First-principles data

VLi$_5$O$_4$ (P-1, triclinic) by r2SCAN+U => volume 8.2 Å³ per atom
ZrSnSe3S (Pmn21) by r2SCAN+rVV10 => volume 25.7 Å³ per atom
RuFeV$_4$ (P4/mmm, tetragonal) by r2SCAN meta-GGA => volume 13.0 Å³ per atom
Ac$_2$SiBr$_2$ (P-3m1, trigonal) by r2SCAN+rVV10 => volume 36.1 Å³ per atom
Sr3I5Br (P2/m) by r2SCAN+rVV10 => volume 45.0 Å³ per atom
Pd$_6$CaSb$_4$ (P-6m2, hexagonal) by r2SCAN meta-GGA => volume 19.6 Å³ per atom
LaCm(PO$_4$)$_2$ (I-4m2, tetragonal) by r2SCAN meta-GGA => volume 13.4 Å³ per atom
Na5NpSe6 (C2/m) by r2SCAN+rVV10 => volume 25.1 Å³ per atom
Al$_{20}$Cr$_2$Y (Fd-3m, cubic) by r2SCAN meta-GGA => volume 16.1 Å³ per atom
Tl$_{21}$Cd$_9$K$_{14}$ (P-62m, hexagonal) by r2SCAN meta-GGA => volume 34.1 Å³ per atom
Ir$_2$GdLaP$_2$O$_2$ (P4mm, tetragonal) by r2SCAN meta-GGA => volume 16.6 Å³ per atom
C$_{26}$H$_{24}$CdF$_2$N$_8$O$_{10}$ (P-1, triclinic) by r2SCAN+rVV10 => volume 9.5 Å³ per atom
Ba2Pt6AlGe (C2/m) by r2SCAN meta-GGA => volume 21.9 Å³ per atom
VK$_2$SeS$_2$ (P-1, triclinic) by r2SCAN+rVV10 => volume 27.9 Å³ per atom
LaPdSiN (P4/nmm) by r2SCAN meta-GGA => volume 16.7 Å³ per atom
CaMnGe2O7 (C2) by r2SCAN+U => volume 11.8 Å³ per atom
BeY$_6$Br$_{10}$ (P-1, triclinic) by r2SCAN+rVV10 => volume 29.5 Å³ per atom
Cs$_5$S$_2$F (C2/c, monoclinic) by r2SCAN+rVV10 => volume 36.6 Å³ per atom
V$_2$Bi$_4$O$_{11}$ (Cm, monoclinic) by r2SCAN meta-GGA => volume 14.2 Å³ per atom
Al$_4$InZn$_3$La$_2$ (P-4m2, tetragonal) by r2SCAN meta-GGA => volume 20.8 Å³ per atom
TiNa$_8$As$_4$ (Fd-3m, cubic) by r2SCAN meta-GGA => volume 24.8 Å³ per atom
AgLa$_7$ (Fm-3m, cubic) by r2SCAN meta-GGA => volume 33.6 Å³ per atom
PtSBr$_2$ (P-1, triclinic) by r2SCAN+rVV10 => volume 25.5 Å³ per atom
MgAg$_2$Li$_2$F$_6$ (C2/m, monoclinic) by r2SCAN meta-GGA => volume 11.8 Å³ per atom